* Si5GeP8 (Cc): DFT-PBEsol directionally averaged hole effective mass (harmonic mean) 1.545 m_0
* ScBCO, two-dimensional (2D) nanosheet: DFT-PBEsol (remark: without LO-TO splitting) highest Γ-point phonon frequency 728 cm-1
* Bi4O4TeSe (Cmmm), uniaxially strained by +2% along [010]: DFT-PBEsol volume 19.3 A^3/atom
* Sc2Ge2Te5 (P-3m1), uniaxially strained by -0.5% along [1-100]: PBEsol0 theoretical E_gap 1.62 eV
* RbYF4 (rubidium yttrium fluoride) (R-3m): PET-MAD-S 1.6+D3(BJ) (machine-learned potential) lowest optical phonon frequency at Γ (imaginary shown as negative) 74.16 cm-1
* GaAlO3 (gallium aluminum oxide) (R3c), uniaxially strained by +1.6% along [0001]: MACE-MPA-0 (machine-learned potential) volume 9.4 A^3/atom
* SiC (R-3m), -0.8% uniaxial strain along [11-20]: AM05 strain energy Es 0.973 meV per atom, uniaxial stress (tension positive) -3.554 GPa
* MnNbGe2 (P21): DFT-PBEsol density of states within about 0.2 eV of the Fermi energy 0.539 states/eV per atom, DOS spin polarization near EF 6.29 %, maximum local spin moment 2.226 μ_B